Calculations on a neutral Sr vacancy (next to 12 Pt and 4 Sr) in Sr3YPt8 (space group Cm) (36-atom cell) with DFT-HSE06 yield a density of states within about 0.4 eV of the Fermi energy of 0.492 states/eV per atom.
Calculations on a (001)-oriented surface of magnesium germanium nitride (space group P21/c) (thickness t = 8.3 Å) with DFT-r2SCAN yield an ionization potential of 5.08 eV.
Calculations on a neutral Pt monovacancy (site 3 of 3) in SrPt3 (space group R-3m) (calculated in a cell of 36 atoms) with vdW-DF-cx yield a density of states within about 0.4 eV of the Fermi energy of 0.603 states/eV per atom.
Calculations on Fe2Co19Pd9 (space group P31m) (dopants close together) with DFT-r2SCAN yield a density of states within about 0.4 eV of the Fermi energy of 0.818 states/eV per atom, a spin polarization ratio near the Fermi energy of -67.13 %, a total spin magnetic moment of the cell of 44.16 μB, a maximum spin magnetic moment on a single atom of 3.200 μB and a defect–defect interaction energy (negative if attractive) of 0.060 eV.
With DFT-HSE06, we obtain for a neutral Te monovacancy in MgPd5Te (space group P4/mmm) (28-atom supercell, referenced to the pure elements) (remark: doubtful: it includes the strain energy of another functional's geometry) a defect formation enthalpy ΔHf of 3.73 eV.
Calculations on a (11-20)-oriented surface of B3P2As (space group P3m1) (thickness t = 8.1 Å) with PET-OMat-S (machine-learned potential) yield a surface formation energy of 1.67 J/m2.
Calculations on a Sb substitutional on S (next to 2 Ac, 1 La and 3 Rb) in Rb2AcLaS4 (space group P2/m) (1/16 substitution) with r2SCAN+D4 yield a total spin magnetic moment of the cell of 1 μB and a maximum spin magnetic moment on a single atom of 0.541 μB.
Calculations on potassium nickel trichloride (space group C2/m) with DFT-PBEsol yield a theoretical density of 2.622 g/cm3, an average nearest-neighbour interatomic distance of 2.384 Å, a cell parameter a of 11.24 Å, a cell length b of 9.180 Å, a c-axis lattice parameter of 5.020 Å and a conventional-cell β of 93.25 °.
Calculations on a neutral Sn-on-Si antisite (site 1 of 3) in Sn4Si3Ge5 (space group P3m1) (36-atom cell) with DFT-r2SCAN yield an average outward displacement of the defect's nearest neighbors of 0.166 Å and a largest displacement of a host atom of 0.167 Å.
Calculations on a neutral Sn-on-Ni antisite defect (site 3 of 4) in La3Ni8Sn (space group Cm) (calculated in a cell of 36 atoms) with DFT-r2SCAN yield a density of states within about 0.4 eV of the Fermi energy of 0.690 states/eV per atom.
Calculations on a Cd substitutional on Ag (site 1 of 3) in Ag2SnSe3 (space group Fdd2) (1/8 substitution) with MS-PBEl (remark: doubtful: it includes the strain energy of another functional's geometry) yield a substitution energy E_sub of -0.39 eV.
With DFT-PBEsol, we obtain for PbSnS2 (space group P-1) a calculated occupied-unoccupied gap of 0.000 eV.